{"compound": "cubic NiPbTi", "space_group": "#216", "system": "in the unit cell of TiPtPb", "method": "r²SCAN0", "theoretical VBM–CBM gap [eV]": 1.1}
{"compound": "Sc2Zn5In", "space_group": "Amm2", "method": "HLE17", "theoretical VBM–CBM gap [eV]": 0.0}
{"compound": "Mg2AlSi2", "space_group": "Immm", "system": "+1.6% uniaxial strain along [010]", "method": "HSE06", "theoretical VBM–CBM gap [eV]": 0.0}
{"compound": "tetragonal AlNi2", "space_group": "#140", "method": "GGA-PBEsol", "theoretical VBM–CBM gap [eV]": 0.0}
{"compound": "SeOCl2", "space_group": "P21/m", "method": "BLYP+D3", "theoretical VBM–CBM gap [eV]": 1.9}
{"compound": "triclinic NbPt14Ta", "space_group": "#2", "method": "r²SCAN", "theoretical VBM–CBM gap [eV]": 0.0}
{"compound": "rhombohedral Ag2Mn2NiO6", "space_group": "#146", "system": "P = 2 GPa", "method": "GW (G0W0@HSE06)", "theoretical VBM–CBM gap [eV]": 3.4}
{"compound": "KNbO3", "space_group": "Amm2", "system": "+1.5% shear strain between [001] and [100]", "method": "r²SCAN-L", "remark": "doubtful: the cells may differ in a second way, such as a distortion that only some of them made, so their differences needn't come from the stated change", "theoretical VBM–CBM gap [eV]": 2.2}